amorphous InGaZnO4 (cooled at 3 K/ps), In atom (bonded to 5 O at 2.07 to 2.21 Å), defect-free, quenched sample 7 by r2SCAN with semicore states (remark: such values missed their lab check, which had only other elements; a learned potential made the glass) → quadrupole coupling C_Q of ¹¹⁵In 165 MHz